Simulation summary

Compound; Space group; System; Method; Remark; Result
amorphous InGaZnO4 of low density (5.24 g/cm³); -; "O atom (bonded to 2 In and 2 Zn; 3.05 Å from the defect) at an O vacancy with one H 2.8 Å away (charge -1; as H on metal; the missing O was bonded to 2 Ga and 2 Zn; the metals nearest to the vacant site are Ga at 1.5 Å, Ga at 1.6 Å, Zn at 2.5 Å, Zn at 2.8 Å and Ga at 3.6 Å)"; LAK on r2SCAN geometries; "such values missed their lab check; a learned potential made the glass; metals trap two of the electrons, and in HSE06 such forms are almost never as stable as charge +1"; electric quadrupole coupling constant C_Q of the O-17 nucleus 5.72 MHz
α-cristobalite SiO2(101) with 4.9 single silanols per nm²; -; "band of the bend of CH bonded to two C and Ru (mixed with the C-C stretch of CH bonded to two C and Ru; the highest in wavenumber of 5 such; 2 modes per cell) at the reacting site before the step O-Ru(C5H5)* + H2O → O-Ru(OH)* + CpH (earlier: RuCp2 binds at O-H and loses Cp as CpH), 1.6 nm² cell"; r2SCAN+rVV10; not checked against measurements; out-of-plane IR intensity per cell 0.6 km/mol
c-BAs; -; missing arsenic atom (VAs), net spin 0 μB at charge +1 and 1 μB at charge 0; HISS; "the same atoms are lower as another defect; such values missed their lab check"; "vertical transition energy for radiative electron capture, initial charge state +1 1.13 eV; E_opt (vertical), electron photoionization to the conduction band from charge 0 1.28 eV; vertical PL energy, valence band hole captured by the defect at q = 0 0.87 eV; vertical photoionization energy for hole emission from charge state +1 1.02 eV"
amorphous In-Ga-Zn-O (In:Ga:Zn = 2:1:2); -; Ga atom (bonded to 5 O at 1.86 to 2.33 Å), defect-free, quenched sample 5; r2SCAN with semicore states; "such values missed their lab check; a learned potential made the glass; the sign means little, as η is near 1"; nuclear quadrupole coupling constant C_Q of ⁷¹Ga 16.4 MHz
ZrCp(NMe2)3 adsorbed on bare β-Si3N4(0001); -; coverage 0.67 per nm², intact; r2SCAN+rVV10; "partly dissociated, with a bond stretched by over 18%; the surface is metastable, as it has a lower form"; "surface deformation energy 3.00 eV; ΔE_def of the adsorbate 6.00 eV; adsorbate-surface interaction energy E_int at the adsorbed geometry -16.68 eV; ΔEc,nl on adsorption (nonlocal dispersion term) -1.11 eV"
4H-SiC; -; carbon self-interstitial adjacent to a magnesium-for-silicon substitution (C_{i}–Mg_{Si}), on the quasi-cubic site of Si, net spin 0 μB at charge +2 and 1 μB at charge +1, in a metastable form at charge +1; HISS; "the same atoms are lower as another defect; such values missed their lab check"; "luminescence band width at 0 K for capture of an electron by the defect with charge +2 0.39 eV; spectral width of the emission at T = 0 K (h⁺ capture, initial q = +1) 0.43 eV"
InP; -; Sn_{i} diffusion, path: the lowest for long-range travel, charge 0; r²SCAN; "a rival form or path lies close; this method missed its lab check"; "ΔP_min, lowest principal value of the transition-state elastic dipole tensor less the orientational average of the ground-state one (P > 0 for expansion) -2.0 eV; intermediate principal value of the saddle-point elastic dipole tensor relative to the orientation-averaged ground state (positive = expansive) -0.9 eV; largest principal value of the saddle-point elastic dipole tensor relative to the orientationally averaged ground-state dipole tensor (positive for lattice expansion) 3.1 eV"
H-covered Si(111) (one H on each first-layer Si) after incorporating 3.5 HF units per nm² of surface; -; recoil ejection of SiH2F from the surface, kick along the outward normal to the group SiH2F as a whole, which has 1 Si-Si bond to the surface and whose Si lies 0.64 Å below the highest atom, 1.15 nm² cell at 0 K, one trajectory after a recoil of 4.737 eV; r2SCAN molecular dynamics; -; maximum atomic displacement in the slab as the SiH2F clears the surface 1.91 Å
Mo; #229; ordered substitutional alloy with Bi occupying 1/16 of the Mo sites, neutral Mo15Bi cell of symmetry Pm-3m, in tension along [100], other stresses relaxed; r²SCAN; -; "true stress at 1% tensile strain 2.98 GPa; true stress at 2.5% tensile strain 7.11 GPa; true stress at 5% tensile strain 13.1 GPa; true stress at 7.5% tensile strain 17.7 GPa; true stress at 10% tensile strain 20.8 GPa; true stress at 12.5% tensile strain 22.1 GPa"
bare Pd(111); -; "C atom (bonded to O and Mo, and to Pd of the surface; one of 2 alike) of intact adsorbed Mo(CO)6, coverage 0.95 per nm²"; RPBE ΔSCF on r2SCAN+rVV10 geometries; "its lab check passed, but had no case like this; at best metastable, as a reacted form is lower"; EB(C 1s) (EF = 0, calibrated to one experimental line) 285.60 eV
the reaction SiCl4* → SiCl3* + Cl* on Si-terminated NiSi2(111) precovered with 5.2 Cl per nm²; -; 1.15 nm² cell; RPBE//rev-vdW-DF2; -; "reverse reaction barrier with respect to separately adsorbed products 1.37 eV; transition-state level on the energy profile, with the gas-phase reactant as zero 1.94 eV"
O vacancy near the o-HfO2(100)/a-SiO2 interface; -; 0.3 Å into the orthorhombic HfO2 from interface 1, at a site bonded to 2 Hf + 1 Si, Fermi level at the VBM of orthorhombic HfO2, against O2 molecules; HSE; "one site in one model; not checked against measurements"; "E_form(q = +2) -2.11 eV; E_form(q = 0) 5.43 eV; E_form(q = -1) 10.47 eV; E_form(q = -2) 15.61 eV"
monoclinic HfO2; P21/c; interstitial Rh, charge 0, spin 1/2, about C1 symmetry, nucleus: Hf with 7 O at 2.04 to 2.35 Å, 2.9 Å from the atom with the most spin; PBEsol on HSE06 geometries; "hardly checked against measurements for such a metal; this charge is never the stable one; the isotropic part lacks core polarization"; "isotropic component of the ¹⁷⁷Hf hyperfine tensor -3.29 MHz; ¹⁷⁷Hf anisotropic hyperfine parameter b (A∥ = a + 2b) -0.16 MHz"
gallium on the aluminum site near the Al2O3/GaN(0001) interface; -; 2.2 Å into the amorphous Al2O3 from interface 1, the Ga face, (0001), of GaN against Al2O3, at a site bonded to 5 O; HISS; "one site in one model; shallow levels aren't counted; includes a wider rearrangement of the stack"; stable charge from the valence band maximum to the conduction band minimum of GaN 0.00 e
3C-SiC (F-43m) with Se on 1.56% of the C sites (7.6×10²⁰ cm⁻³); -; periodic array of neutral dopants, at the undoped r2SCAN lattice, no spin-orbit coupling; HSE06 on r2SCAN geometries; this method missed its lab check; "calculated carrier-induced bandgap shift at matched electron density (undoped host, uniform neutralising background) -0.058 eV; optical mass of the pristine host at the same free-electron density with compensating jellium 0.357 m_e; Drude plasma frequency of the pristine host with the same electron concentration and a uniform compensating background 2.41 eV"
HfZrO4; #7; carbon-for-oxygen substitution adjacent to an aluminum-for-zirconium substitution (CO–AlZr), polar orthorhombic phase, Hf and Zr in alternate (001) planes, charge 0, spin 1/2, on the O site with 1 Hf and 2 Zr at a mean 2.11 Å, about C1 symmetry; DD-PBE0 on HSE06 geometries; -; "total spin population on the Al atoms 0.01 electrons; total spin population on the C atoms 0.75 electrons; total spin population on the Hf atoms 0.01 electrons; total spin population on the O atoms 0.20 electrons; total spin population on the Zr atoms 0.02 electrons"